Computed values

compound; space group; method; result
orthorhombic La₂Ni₃Si₆; Cmmm, #65; DFT-r2SCAN; ρ × λ (worst axis) 69.6 ×10⁻¹⁶ Ω m²
hexagonal YbPt₃Ga₂; P6/mmm, #191; DFT-r2SCAN; "interband contribution to ε_2 at 0.5 eV 167; interband contribution to ε_2 at 0.75 eV 52; interband contribution to ε_2 at 1 eV 37; interband contribution to ε_2 at 1.25 eV 26; interband contribution to ε_2 at 1.5 eV 18; interband contribution to ε_2 at 2 eV 12"
rhombohedral Na₃MnV₃S₈; R-3m, #166; DFT-r2SCAN; electron effective mass m* 2.40 m_e
ZrFe4P12; Im-3; DFT-r2SCAN; "interband contribution to ε_2 at 3 eV 16; interband contribution to ε_2 at 5 eV 20"
orthorhombic KLiZnP₂O₇; Pmc2₁, #26; DFT-r2SCAN; "electric field gradient V_zz at Li -0.11 ×10²¹ V/m²; lithium electric field gradient (EFG) asymmetry parameter 0.28; modulus of the lithium nuclear quadrupole coupling e²Qq/h 0.107 MHz; highest Li NQR frequency 0.054 MHz; electric field gradient V_zz at Zn -2.82 ×10²¹ V/m²; zinc electric field gradient (EFG) asymmetry parameter 0.66"
trigonal LaYNi₂Si₂; P-3m1, #164; DFT-r2SCAN; "unscreened free-carrier plasma energy ħω_p 4.46 eV; minimum unscreened ħω_p over polarizations 2.81 eV; lowest bulk plasmon energy 14.39 eV; localized surface plasmon resonance quality factor −ε_1/ε_2 at 633 nm 0.51; solar-weighted absorptance of an optically thick sample 39 %; light transmittance τ_v of a 10 nm layer 41 %"
tetragonal YSc₅Ru₄; P4/mmm, #123; DFT-r2SCAN; "elastic modulus c11 218 GPa; elastic modulus c12 55.5 GPa; elastic modulus c13 56.3 GPa; elastic modulus c33 157 GPa; elastic modulus c44 34.9 GPa; elastic modulus c66 29.3 GPa"
hexagonal Th₂Ni₁₇; P6₃/mmc, #194; DFT-r2SCAN; total spin magnetic moment with spin-orbit coupling 7.25 μB per formula unit
tetragonal Yb₂CoH₅; I4mm, #107; DFT-r2SCAN; average volume per atom 10.2 Å^3/atom
NbWMn4; F-43m; DFT-r2SCAN; DOS at the Fermi level 1.18 per eV per atom
Ca3Ag2; Immm; DFT-r2SCAN; heat of formation -0.22 eV/atom
tetragonal SrRhPdSn₂; I-4m2, #119; DFT-r2SCAN; "Sr 4d projected DOS at the Fermi level (states/eV per Sr atom) 0.41; Rh 4d projected DOS at the Fermi level (states/eV per Rh atom) 0.95; Pd 4d projected DOS at the Fermi level (states/eV per Pd atom) 0.33; Sn 5s projected DOS at the Fermi level (states/eV per Sn atom) 0.046; Sn 5p projected DOS at the Fermi level (states/eV per Sn atom) 0.47"
CsTlTiO3; Cmcm; DFT-r2SCAN; "DOS effective mass m_d* of the conduction band 1.7 m_e; effective conduction band density of states (300 K) 5.3e+19 per cm³; CB1–CB2 separation 0.61 eV; hole eff. mass 2.3 m_e; m_dh* 6.6 m_e; effective DOS N_v (T = 300 K) 4.2e+20 per cm³"
monoclinic RuPSe; P2₁/c, #14; DFT-r2SCAN; "conduction-band effective mass 23° off the bc-plane normal 0.60 m_e; effective mass m_n* for electrons 23° away from the c axis 2.6 m_e; electron effective mass along b 3.6 m_e"
Sr2ZnSbO6; R-3; DFT-r2SCAN; "3d-projected electron count per Zn site in the occupied bands 9.9; barycentre of the filled part of the Zn 3d band referenced to the Fermi energy -4.50 eV; 5s-projected electron count per Sb site in the occupied bands 0.6; barycentre of the filled part of the Sb 5s band referenced to the Fermi energy -7.71 eV; 5p-projected electron count per Sb site in the occupied bands 1.0; barycentre of the filled part of the Sb 5p band referenced to the Fermi energy -4.26 eV"
Pt5Cu4Zn; P4/mmm; DFT-r2SCAN; "average QTAIM charge of Pt -0.46 e; average QTAIM charge of Cu 0.41 e; average QTAIM charge of Zn 0.67 e"
orthorhombic ZnGa₄Al₅; Pmmm, #47; DFT-r2SCAN; "elastic modulus c11 108 GPa; elastic modulus c12 60.9 GPa; elastic modulus c13 66.8 GPa; elastic modulus c22 99.2 GPa; elastic modulus c23 65.0 GPa; elastic modulus c33 91.7 GPa"
cubic ordered SrZr₀.₅Ti₀.₅O₃; Fm-3m, #225; DFT-r2SCAN; "electric field gradient V_zz at Sr 0.00 ×10²¹ V/m²; electric field gradient V_zz at Zr 0.00 ×10²¹ V/m²; electric field gradient V_zz at Ti 0.00 ×10²¹ V/m²; electric field gradient V_zz at O -0.31 ×10²¹ V/m²; oxygen electric field gradient (EFG) asymmetry parameter 0.00; modulus of the oxygen nuclear quadrupole coupling e²Qq/h 0.191 MHz"
orthorhombic CuNiCoSe₄; Imma, #74; DFT-r2SCAN; "3d-projected electron count per Cu site in the occupied bands 9.6; barycentre of the filled part of the Cu 3d band referenced to the Fermi energy -2.81 eV; 3d-projected electron count per Ni site in the occupied bands 8.6; barycentre of the filled part of the Ni 3d band referenced to the Fermi energy -2.78 eV; 3d-projected electron count per Co site in the occupied bands 7.7; barycentre of the filled part of the Co 3d band referenced to the Fermi energy -1.95 eV"
Ti4Co3Ir; R-3m; DFT-r2SCAN; "abs. cross section per particle volume (small sphere in water, 400–700 nm) 7.5 μm²/μm³; abs. cross section per particle volume (small sphere in water, 700–1350 nm) 4.9 μm²/μm³"
tetragonal LaYSb; I4/mmm, #139; r2SCAN+rVV10; "shortest Y–Sb distance 3.23 Å; shortest La–Sb distance 3.38 Å"
TiRhAl; P63/mmc; DFT-r2SCAN; "shortest Rh–Al distance 2.54 Å; shortest Ti–Ti distance 2.62 Å"
Sr3Zn2Ga4; C2/m; DFT-r2SCAN; "width of the hyperbolic frequency range 0.00 eV; ⟨ε_2^inter⟩ (800–2500 nm) 29"
tetragonal YZr₂Cu; P4mm, #99; DFT-r2SCAN; "4d-projected electron count per Y site in the occupied bands 2.2; barycentre of the filled part of the Y 4d band referenced to the Fermi energy -1.53 eV; 4d-projected electron count per Zr site in the occupied bands 3.1; barycentre of the filled part of the Zr 4d band referenced to the Fermi energy -1.50 eV; 3d-projected electron count per Cu site in the occupied bands 9.7; barycentre of the filled part of the Cu 3d band referenced to the Fermi energy -3.44 eV"